{"compound": "the reaction CH3C* → CH2C* + H* on Rh(111)", "method": "optB88-vdW//rev-vdW-DF2", "remark": "the same calculation in rev-vdW-DF2 missed its lab check", "activation barrier from the adsorbed reactant [eV]": 0.96}
{"compound": "Zn2SnO4 (zinc orthostannate)", "space_group": "#91", "system": "antimony dopant on a zinc site, on the 4c site with 4 O neighbours at a mean 1.99 Å", "method": "r²SCAN with HSE06 band edges", "remark": "an unsure finite-size correction; a charge may not be stable", "zero phonon line (hole capture at charge +2) [eV]": 1.66, "relaxation energy (hole capture at charge +2) [eV]": 0.96, "mean phonon energy (hole capture at charge +2) [meV]": 65, "lower bound on the Huang Rhys factor (hole capture at charge +2)": 14.7, "classical barrier to nonradiative capture (hole capture at charge +2) [eV]": 0.13, "emission width at 300 K (hole capture at charge +2) [eV]": 0.64}
{"compound": "amorphous In-Zn-O with In:Zn = 1:2", "system": "H atom (neighbours Zn at 1.64 Å (which has 3 O), Zn at 1.73 Å (3 O); nearest O at 2.58 and 2.68 Å) at an O vacancy holding one H (charge 0; as H on metal; the missing O was bonded to 1 In and 3 Zn; nearest metals In at 1.9 Å, Zn at 1.9 Å, In at 2.4 Å, In at 2.6 Å and Zn at 3.2 Å)", "method": "LAK on r²SCAN geometries", "remark": "a learned potential made the glass; it may ionize in a larger cell; this form is never the stable one in HSE06", "net s spin on the atom (in its PAW sphere) [electrons]": 0.002}
{"compound": "ZrO2:C (6.25 cat%) in the monoclinic P21/c phase", "system": "stress-free, one quasi-random Zr30C2O64 cell", "method": "r²SCAN+rVV10", "mean static permittivity (at fixed strain)": 18.4, "lowest principal static permittivity (at fixed strain)": 16.1, "middle principal static permittivity (at fixed strain)": 19.2, "highest principal static permittivity (at fixed strain)": 19.9}
{"compound": "an intermediate of the gas-phase ligand exchange AlCl3 + Al(N(CH3)2)3 → Al(N(CH3)2)Cl2 + Al(N(CH3)2)2Cl", "system": "singlet, with both the old and the new bonds", "method": "ωB97X-D3(BJ)", "Al-Cl distance (bond that the reaction forms) [Å]": 2.33, "Al-Cl Mayer bond order (bond that the reaction forms)": 0.56}
{"compound": "bare Ru(0001)", "system": "C atom (in C14H17Ru; bonded to 3 C and Ru; C-C 1.43 to 1.50 Å, C-Ru 2.17 Å) of the adsorbed product of the step Ru(EtCp)2 → C14H17Ru* + H* (Ru(EtCp)2 dissociates at a C-H bond of an ethyl's CH3), coverage 0.99 per nm²", "method": "r²SCAN on r²SCAN+rVV10 geometries", "remark": "the product may have lower forms", "Bader charge of C (ground state) [e]": -0.05}
{"compound": "SiCl4 adsorbed on GaN(10-10), with one OH on each top Ga and one H on each top N", "system": "coverage 1.01 per nm², intact", "method": "RPBE-D3//r²SCAN+rVV10", "remark": "not checked against measurements; at best metastable, as a reacted form is lower in r2SCAN+rVV10", "adsorption energy (negative if bound) [eV]": -0.34}
{"compound": "O vacancy near the interface between amorphous Al2O3 and bixbyite In2O3(001), Al2O3 on top", "system": "1.1 Å into the amorphous Al2O3 from interface 2, total charge 0, reaction: the O vacancy + H2 → 2 H on its cations", "method": "r²SCAN+rVV10", "remark": "one path at one site in one model; an end point may not be fully relaxed; may include a change elsewhere in the stack; not checked against measurements", "energy of the initial state relative to the neutral site alone and H2 in the gas [eV]": 0.55, "energy of the final state relative to the neutral site alone and H2 in the gas [eV]": -0.67}